Computed values

At the r²SCAN level, a (0001)-oriented film of Co3Fe2 (thickness ≈ 10 Å, indexed as {111} in the underlying cubic cell, Ru substituted for the outermost Fe) (remark: doubtful) shows a work function Φ of 5.37 eV.

According to HSE06, the (11-20) surface of CoPdNi2 (space group P-6m2) (3.8 Å film) has a work function Φ of 4.34 eV.

At the MVS level, the (100) surface of Cr3Al4 (space group I4/mmm) (6.0 Å film) (remark: doubtful: the cells may be in different spin or electronic states, so their differences needn't come from the stated change) shows a work function Φ of 4.08 eV.

At the HSE06 level, a (100) slab of AlZn2MgCa (space group #119) (8.4 Å thin film) shows a work function Φ of 3.41 eV.

According to r²SCAN+rVV10, a (0001) slab of GaCo2Ge2 (space group #164) (18.9 Å thin film) has a work function Φ of 4.83 eV.

According to PBEsol, a (10-11) slab of AlB2-type ZrB2 (10.8 Å thin film) has a work function Φ of 4.17 eV. As measured, ZrB2 (P6/mmm) has a work function of 3.67 eV (extrapolated to 0 K; increases linearly with temperature, thermionic emission).

According to r²SCAN, a (001) film of LaRhAl2 (about 11 Å thick (on the ordered crystal's own axes), with Ga for the outermost Al) has a work function Φ of 4.08 eV.

According to PBEsol, a (110) slab of RhZrSc4 (space group #12) (9.4 Å thin film) has a work function Φ of 3.06 eV.

At the HSE03 level, a (100) slab of In4CuAg2 (space group #12) (11.9 Å thin film) (remark: doubtful) shows a work function Φ of 3.84 eV.

According to PBEsol, a (110) slab of Ir4ScY3 (space group #123) (4.6 Å thin film) has a work function Φ of 3.57 eV.

At the LDA level, a (100) slab of Ta2Si (space group #62) (16.8 Å thin film) shows a work function Φ of 4.00 eV.

At the HISS+SOC level, a (110) slab of ZnRhRuV (space group #216) (4.2 Å thin film) shows a work function Φ of 4.82 eV.

According to PBEsol, a (100) slab of PuOBr (space group #129) (10.1 Å thin film) (remark: doubtful) has a work function Φ of 3.44 eV.

According to LDA, the (100) surface of Hf2AlSi2 (space group Immm) (9.6 Å film) has a work function Φ of 4.54 eV.

At the SG4 level, the (110) surface of ZrRhZnIn (space group F-43m) (9.1 Å film) shows a work function Φ of 4.04 eV.

At the LDA level, a (100) film of CaZnGa3 (about 8 Å thick) shows a work function Φ of 3.95 eV.

According to r²SCAN-L, the (110) surface of Au3Ge2 (space group P-1) (8.9 Å film) has a work function Φ of 4.68 eV.

At the HSE06 level, a (001) slab of Ag4Au3Mg2 (space group #12) (8.1 Å thin film) shows a work function Φ of 4.56 eV.

At the rev-vdW-DF2 level, an atomically thin sheet of Ta2PtS2Se4 (space group #12) (1 layer thick) (remark: doubtful) shows a work function Φ of 5.40 eV.

According to N12, a (100) slab of Fe2NpSi2 (space group #139) (7.8 Å thin film) (remark: doubtful) has a work function Φ of 3.99 eV.

At the r²SCAN level, the (110) surface of TiPd (space group P4/mmm) (21.7 Å film) shows a work function Φ of 4.10 eV.

According to PBEsol, a (001) slab of Au6Pd2Cr (space group #12) (6.1 Å thin film) (remark: not the ground state) has a work function Φ of 5.26 eV.

At the r²SCAN level, a (001)-oriented film of DySe (≈12-Å-thick layer) (remark: doubtful: the cells may be in different spin or electronic states, so their differences needn't come from the stated change) shows a work function Φ of 2.21 eV.

At the HISS level, the (110) surface of Ti2NiAu (space group P4mm) (4.5 Å film) shows a work function Φ of 4.13 eV.